Simulation summary

CCSD(T)//ωB97X-D3(BJ) gives the gas-phase dissociative electron attachment e⁻ + HfBr2 → HfBr⁻ + Br (remark: not checked against measurements) a thermochemical onset at 0 K of 3.91 eV.
PBE0-D3(BJ)//ωB97X-D3(BJ) predicts that the gas-phase dissociative ionization e⁻ + Ru(PhEt)(C4H6) → Ru(C4H6) + PhEt⁺ + 2 e⁻ (PhEt: ethylbenzene, ligand: butadiene) (remark: not checked against measurements) has a thermochemical onset at 0 K of 11.59 eV.